Calculated properties

MACE-MPA-0 (machine-learned potential) gives LiTlZnSe2 [#12] (remark: without LO-TO splitting) an ω_max(Γ) of 353 cm⁻¹.
GGA-PBEsol predicts that Pt7AlGe2 [I4/mmm] (remark: without LO-TO splitting) has an ω_max(Γ) of 255 cm⁻¹.
GGA-PBEsol gives Sc4STe5 [C2/m] (remark: without LO-TO splitting) an ω_max(Γ) of 270 cm⁻¹.
PET-OMat-S (machine-learned potential) gives Pd2Au3CuSn6 [C2/m] (remark: without LO-TO splitting) an ω_max(Γ) of 198 cm⁻¹.
GGA-PBEsol gives Ni6In2C [#225] (remark: without LO-TO splitting) an ω_max(Γ) of 633 cm⁻¹.
PET-OMat-S (machine-learned potential) gives MgCd2SSe2 [P3m1] (remark: without LO-TO splitting) an ω_max(Γ) of 261 cm⁻¹.
PET-OMat-S (machine-learned potential) predicts that Co4Al5Si [C2/m] (remark: without LO-TO splitting) has an ω_max(Γ) of 412 cm⁻¹.
MACE-MPA-0 (machine-learned potential) predicts that Sr2Au3Ga6 [P-62m] (remark: without LO-TO splitting) has an ω_max(Γ) of 200 cm⁻¹.